{"compound": "TaWC2", "space_group": "#12", "system": "-1.5% biaxial strain in the (001) plane", "method": "MACE-MPA-0 (machine-learned potential)", "atomic volume [Å3/atom]": 10.7}
{"compound": "Mg2ZrSnO6", "space_group": "#123", "method": "PBE", "elastic stiffness coefficient c33 [GPa]": 301.4, "elastic stiffness coefficient c44 [GPa]": 48.66}